Calculated properties

Q: What does DFT-PBEsol give for the (001) surface of Sr2ZnO3 (C2/c) (5.9 Å film)?
A: The calculated min. direct gap is 1.975 eV.